Formula & Space group & Functional & Hole DOS mass m$_{dh}$ [m₀] & N$_v$ at 300 K [per cm³] & Energy spacing of the two uppermost valence bands [eV] \\
\hline
GeSi$_2$As$_3$ & C2/m & r²SCAN+rVV10 & 1.6 & 5.2e+19 & 0.36 \\